DFT results

With r²SCAN+rVV10, we obtain for the band of the rock of CH3 bonded to Si (the 3rd highest in wavenumber of 3 such; one mode per cell) at the reacting site before the step O-SiMe3* + Al2Me6 → O-Al2Me5* + SiMe4 (earlier: SiMe3(NMe2) binds at O-H and loses NMe2 as HNMe2) on α-cristobalite SiO2(101) slab bearing 4.9 single silanols (≡Si-OH) per square nanometer of surface (cell covering 1.6 square nanometres) (remark: such values missed their lab check in r2SCAN+rVV10) a harmonic wavenumber of 665 cm-1 and a harmonic wavenumber with D in place of H of 501 cm-1.
With GGA-PBEsol, we obtain for the band of the antisymmetric C-H stretch of CH2 bonded to C and Zn (mixed with the antisymmetric C-H stretch of CH3 bonded to C; one mode per cell) at the reacting site before the step ZnEt* → Zn* + Et* (earlier: ZnEt2 dissociates at its bond to Et) on bare Ru(0001) surface (cell covering 1.0 square nanometres) (remark: such values missed their lab check in r2SCAN+rVV10) a harmonic wavenumber of 3015 cm-1.
With r²SCAN+rVV10, we obtain for the band of the wag of H bonded to Mo and Si (one mode per cell) at the reacting site before the step SiH3* → SiH2* + H* (earlier: SiH4 dissociates at its bond to H) on bare Mo(110) surface (cell covering 1.1 square nanometres) (remark: such values missed their lab check in r2SCAN+rVV10) a harmonic wavenumber of 332 cm-1 and a harmonic wavenumber with D in place of H of 239 cm-1.
With PBEsol at r²SCAN's lattice, we obtain for a substitutional Si impurity at the Hf site neighboring a substitutional La impurity at the Hf site (Si_Hf–La_Hf) in monoclinic hafnia (space group P21/c) (charge -1, C1 symmetry, local vibrational mode: the 2nd highest of 3) (remark: its lab check passed, but had no case like this; the structure may be metastable in r2SCAN) a harmonic wavenumber of 852 cm-1.
With GGA-PBEsol, we obtain for the band of the rock of PH2 bonded to Si (one mode per cell) at the reacting site after the step PH3(g) → PH2* + H* (at the two atoms of one dimer (bare Si and bare Si)) on adsorbate-free Si0.25Ge0.75(001)-2×1 (cell covering 2.5 square nanometres) (remark: the product may have lower forms) a harmonic wavenumber of 657 cm-1.
With r2SCAN meta-GGA, we obtain for interstitial Be neighboring a substitutional Be impurity at the Ga site (Be_i–Be_Ga) in gallium(III) nitride (GaN) (charge +1, Cs symmetry, local vibrational mode: the 6th highest of 10, in a phonon gap) (remark: its lab check passed, but had no case like this) a harmonic wavenumber of 499 cm-1 and a harmonic wavenumber (¹⁵N in place of ¹⁴N at an N 1.79 Å from the defect's Be) of 490 cm-1.
With r²SCAN+rVV10, we obtain for the band of the antisymmetric C-H stretch of CH2 bonded to C and O (3 modes per cell) at the reacting site after the step O-H* + Si(OEt)4 → O-Si(OEt)3* + EtOH on amorphous InGaZnO4 with 6.9 OH per nm² (1.2 nm² cell) (remark: such values missed their lab check in r2SCAN+rVV10; one small patch, and a learned potential made the glass; the product may have lower forms) a harmonic wavenumber (intensity-weighted mean) of 3048 cm-1, an anharmonic wavenumber (Morse estimate) of 2916 cm-1 and a harmonic wavenumber with D in place of H of 2264 cm-1.
Calculations on B on Ge's site next to Si on Ge's site in diamond-cubic Ge (space group Fd-3m) (at the measured lattice, charge -1, C3v symmetry, local vibrational mode: the highest of 4, mainly a stretch of Si-B) with r2SCAN meta-GGA yield a harmonic wavenumber of 584 cm-1, a harmonic wavenumber (64-site cell, one k-point) of 597 cm-1, a harmonic wavenumber (³⁰Si in place of ²⁸Si at the defect's Si) of 581 cm-1 and a harmonic wavenumber (¹⁰B in place of ¹¹B at the defect's B) of 608 cm-1.
Calculations on the band of the Mo-O stretch of O bonded to Mo (one mode per cell) at the reacting site after the step MoO2Cl2 → MoOCl2* + O* on bare Cu(111) surface (cell covering 0.9 square nanometres) with rev-vdW-DF2 (remark: such values missed their lab check in r2SCAN+rVV10; the product may have lower forms) yield a harmonic wavenumber of 982 cm-1.
With GGA-PBEsol, we obtain for the band of the C-C stretch of CH3 bonded to C (2 modes per cell) at the reacting site before the step ZnEt* → Zn* + Et* (earlier: ZnEt2 dissociates at its bond to Et) on bare Ir(111) surface (cell covering 1.0 square nanometres) (remark: such values missed their lab check in r2SCAN+rVV10) a harmonic wavenumber (intensity-weighted mean) of 1012 cm-1.
Calculations on a gain peak (mostly the C-H stretch of CH3 bonded to N; the higher in wavenumber of 2 such) in the infrared difference spectrum (after less before, reacting groups only, field normal to the surface, 20 cm-1 line width) of the step SiMe3(NMe2) → SiMe3* + NMe2* on bare W(110) surface (cell covering 1.1 square nanometres) with r²SCAN+rVV10 (remark: such values missed their lab check in r2SCAN+rVV10; the product may have lower forms) yield a harmonic wavenumber of 2979 cm-1.
Calculations on the band of the torsion of CH3 bonded to N (one mode per cell) at the reacting site after the step SiMe3* → SiMe2* + Me* (earlier: SiMe3(NMe2) dissociates at its bond to NMe2) on bare Al(111) surface (cell covering 1.1 square nanometres) with GGA-PBEsol (remark: such values missed their lab check in r2SCAN+rVV10; the product may have lower forms) yield a harmonic wavenumber of 287 cm-1.
Calculations on a substitutional B impurity at the Si site neighboring a substitutional B impurity at the C site (B_Si–B_C) in β-silicon carbide (3C polytype, charge -1, C3v symmetry, local vibrational mode: the 2nd highest of 2, 2-fold degenerate, in a phonon gap) with RPBE at r²SCAN's lattice (remark: its lab check passed, but had no case like this) yield a harmonic wavenumber of 720 cm-1.
Calculations on a gain peak (mostly the rock of CH3 bonded to N; the higher in wavenumber of 2 such) in the infrared difference spectrum (after less before, reacting groups only, field normal to the surface, 20 cm-1 line width) of the step HfCp(NMe2)3 → Hf(C5H5)(NMe2)2* + NMe2* on clean Si(100)-p(2×2) with buckled dimers (cell covering 1.2 square nanometres) with r²SCAN+rVV10 (remark: the product may have lower forms) yield a harmonic wavenumber of 1265 cm-1.
Calculations on the band of the O-H stretch of hydrogen-bonded OH bonded to two Al (the lower in wavenumber of 2 such; one mode per cell) at the reacting site after the step O-H* + Si(nPr)Cl3 → O-Si(nPr)Cl2* + HCl on hydroxylated α-Al2O3(0001), with 15.3 bridging OH per nm² (1.4 nm² cell) with rev-vdW-DF2 (remark: such values missed their lab check in r2SCAN+rVV10; the product may have lower forms) yield a harmonic wavenumber of 3529 cm-1.
With r²SCAN+rVV10, we obtain for a loss peak (mostly the bend of NH bonded to two Si) in the infrared difference spectrum (after less before, reacting groups only, field normal to the surface, 20 cm-1 line width) of the step N-H* + HfCl4 → N-HfCl3* + HCl on β-Si3N4(0001) (NH2: 6.0 nm⁻², NH: 6.0 nm⁻²) (cell covering 1.5 square nanometres) (remark: such values missed their lab check in r2SCAN+rVV10; the product may have lower forms) a harmonic wavenumber of 1229 cm-1.
Calculations on a substitutional F impurity at the S site neighboring a substitutional C impurity at the S site (F_S–C_S) in molybdenite (molybdenum disulphide) (space group P63/mmc) (2H polytype, at the measured lattice, charge -1, Cs symmetry, local vibrational mode: the 2nd highest of 4) with GGA-PBEsol yield a harmonic wavenumber of 639 cm-1.
With RPBE at r²SCAN's lattice, we obtain for Si on Zr's site next to a vacancy of Zr in monoclinic ZrO2 (space group P21/c) (charge -4, C1 symmetry, local vibrational mode: the 3rd highest of 3, mainly a stretch of O-Si) (remark: its lab check passed, but had no case like this) a harmonic wavenumber of 848 cm-1.
With HSE06 hybrid DFT, we obtain for interstitial H neighboring a substitutional O impurity at the N site (H_i–O_N) in h-boron nitride (at the measured lattice, charge 0, Cs symmetry, local vibrational mode: the only one, mainly a stretch of B-H) a harmonic wavenumber of 2676 cm-1.